Calculated properties

copper zirconium titanium oxide (CuZrTiO5) (P212121), (103)-oriented surface | r2SCAN+U+rVV10 | surface energy σ: 1.15 J/m^2
tantalum nickel silicide (Ta3Ni4Si4) (Immm), (001)-oriented surface, spin polarisation off | r²SCAN | surface energy σ: 2.37 J/m^2
calcium arsenide (CaAs2) (P21/m), (101)-oriented surface | r2SCAN+rVV10 | surface energy σ: 0.68 J/m^2
(001) La7O32SiTa7Th surface (P1) | GGA-PBEsol | surface energy σ: 1.03 J/m^2
(150) Al3CuN5P surface (C2221) | r²SCAN | surface energy σ: 2.44 J/m^2
Sr2PbSnTe4 (R-3m), (0001) surface | r²SCAN | surface energy σ: 0.26 J/m^2
cesium rubidium cadmium chloride (CsRb3Cd4Cl12) (Pm), (12-1)-oriented surface | r2SCAN+rVV10 | surface energy σ: 0.40 J/m^2
magnesium hafnium zirconium nitride (MgHfZr4N6) (C2/m), (101)-oriented surface | r²SCAN | surface energy σ: 1.56 J/m^2
NbP (P-6m2), (30-31) surface | r²SCAN | surface energy σ: 2.37 J/m^2
NaNbO3 (R3c), (01-12) surface | r²SCAN | surface energy σ: 0.88 J/m^2
tungsten carbide (W8C7) (P-6m2), (11-20)-oriented surface | r²SCAN | surface energy σ: 3.51 J/m^2
(100) In3O16P4Sc surface (P-4m2) | r²SCAN | surface energy σ: 0.68 J/m^2
(110) BF4In surface (Pnma) | r2SCAN+rVV10 (remark: perhaps lowered by a distortion) | surface energy σ: 0.19 J/m^2
(001) CdF3H2NZn surface (P21) | r²SCAN | surface energy σ: 0.32 J/m^2
Ru2HfAl (Fm-3m), (210) surface | r²SCAN | surface energy σ: 2.53 J/m^2
BeAl2O4 (Fd-3m), (100) surface | r²SCAN | surface energy σ: 1.59 J/m^2
(010) Bi2F4O surface (C2/c) | r2SCAN+rVV10 | surface energy σ: 0.54 J/m^2
(11-22) Fe3Mn3Nb2Si2Zr2 surface (P-6m2) | r²SCAN | surface energy σ: 2.19 J/m^2
(001) La2O11Si2Ti2 surface (P21/c) | r²SCAN | surface energy σ: 1.05 J/m^2
(11-1) α-O3SiSr surface (C2/c) | r²SCAN | surface energy σ: 0.84 J/m^2
lanthanum zirconium vanadium oxide (LaZr2VO8) (I-42m), (001)-oriented surface | r²SCAN | surface energy σ: 0.73 J/m^2
manganese cobalt antimonide (Mn8Co13Sb8) (F-43m), (311)-oriented surface | r²SCAN | surface energy σ: 1.62 J/m^2
Ti3TaO3N (Pmm2), (012) surface | r²SCAN | surface energy σ: 2.12 J/m^2
Cs5Ge3 (C2), (201) surface | r²SCAN | surface energy σ: 0.09 J/m^2
bismuth gold telluride (BiAuTe) (P213), (210)-oriented surface | r²SCAN | surface energy σ: 0.40 J/m^2
scandium tantalum nitride (Sc2TaN3) (P63/mmc), (20-21)-oriented surface | r²SCAN | surface energy σ: 2.33 J/m^2
rhodium germanide (Rh5Ge3) (P63/mcm), (10-12)-oriented surface | r²SCAN | surface energy σ: 1.24 J/m^2
mercury scandium oxide (HgScO2) (C2/m), (201)-oriented surface | r²SCAN | surface energy σ: 0.57 J/m^2
(110) B2 IrSc surface | r²SCAN | surface energy σ: 2.09 J/m^2
lithium manganese sulfide (LiMnS2) (C2/m), (11-2)-oriented surface | r²SCAN | surface energy σ: 0.32 J/m^2
AuGaAl intermetallic (F-43m), (331)-oriented surface | r²SCAN | surface energy σ: 1.07 J/m^2
Rh3Cu2Al4 intermetallic (I4/mmm), (107)-oriented surface | r²SCAN | surface energy σ: 1.94 J/m^2